First-principles data

monoclinic Li3BC2 in C2/m, no. 12 by r2SCAN -> energy width ΔE of the transparent range above the lowest plasmon resonance 0.00 eV, hyperbolic bandwidth 0.45 eV, C* (CIE L*C*h) 33, lightness in CIE L*a*b* colour space 87, color coordinate a* 2, CIE b* 33
hexagonal BaSrV2O6 in P63/mmc, no. 194 by r2SCAN -> energy width ΔE of the transparent range above the lowest plasmon resonance 0.00 eV, hyperbolic bandwidth 0.00 eV, C* (CIE L*C*h) 15, lightness in CIE L*a*b* colour space 42, color coordinate a* -3, CIE b* -14